Q: What does r2SCAN+DMFT at 600 K with a fixed double counting, paramagnetic, with an assumed rate for phonons give for GaFeMn in Pnma, orthorhombic?
A: The electrical resistivity at 600 K from dynamical mean-field theory is 176 μΩ-cm and the Seebeck coefficient S at T = 600 K from dynamical mean-field theory is -1.8 μV K⁻¹.

Q: What does r2SCAN+DMFT at 600 K with a fixed double counting, paramagnetic, with an assumed rate for phonons give for YFe4Al8 in I4/mmm (double counting: fixed, bands: r2scan, kelvin: 600)?
A: The electrical resistivity at 600 K from dynamical mean-field theory is 107 μΩ-cm.

Task: estimate the r2SCAN+DMFT at 600 K with a fixed double counting, paramagnetic, with an assumed rate for phonons result for Co2Si in Pnma, orthorhombic (remark: with mostly assumed scattering).
Answer: electrical resistivity at 600 K from dynamical mean-field theory 102 μΩ-cm

Task: estimate the r2SCAN+DMFT at 600 K with a fixed double counting, paramagnetic, with an assumed rate for phonons result for ScFeCo2 in Fm-3m (double counting: fixed, bands: r2scan, kelvin: 600).
Answer: electrical resistivity at 600 K from dynamical mean-field theory 126 μΩ-cm and Seebeck coefficient S at T = 600 K from dynamical mean-field theory 7.7 μV K⁻¹